Computed values

Ag2SiSe3 in Cmc21 was studied in AMSET without the carriers' screening of phonons (r2SCAN's bands fitted to HSE06's, with spin-orbit coupling), where its n-type PF_max at 600 K (AMSET, best axis) equals 6.3 μW/(cm K²), its electrical conductivity σ calculated with AMSET for 10¹⁹ cm⁻³ electron doping at 600 K equals 140 S/cm and its μe (n = 10¹⁹ cm⁻³, 600 K, AMSET) equals 87 cm² V⁻¹ s⁻¹.